DFT results

r2SCAN+rVV10 predicts that K2Rh2NpSe6 (space group C2/m) has an electron effective mass of 2.20 m_e. r2SCAN+rVV10 gives Rb2K2CdSb2 (space group R-3m) a rubidium 4p occupation number per atom of 6.0, a centroid of the occupied Rb 4p PDOS (E_VBM = 0) of -11.75 eV, a potassium 3p occupation number per atom of 6.0, a centroid of the occupied K 3p PDOS (E_VBM = 0) of -14.70 eV, a cadmium 4d occupation number per atom of 10 and a centroid of the occupied Cd 4d PDOS (E_VBM = 0) of -8.59 eV. r2SCAN gives Bi6ZnO8(SO4)2 (space group C2) an electric field gradient (EFG) V_zz at zinc nuclei of -16.0 ×10²¹ V/m², a Zn quadrupolar asymmetry parameter η_Q of 0.05, an absolute value of the nuclear quadrupole coupling constant of zinc of 47.3 MHz, a max. NQR freq. (Zn) of 14.2 MHz, an electric field gradient (EFG) V_zz at sulfur nuclei of -1.93 ×10²¹ V/m² and a S quadrupolar asymmetry parameter η_Q of 0.74. r2SCAN+rVV10 predicts that Sr2CuO2IBr (space group I4mm) has an E_above_hull of 3 meV atom⁻¹, a cohesion energy of 4.50 eV atom⁻¹, a density ρ of 5.34 g cm⁻³ and a ΔH_f (incl. SOC) of -2.113 eV atom⁻¹.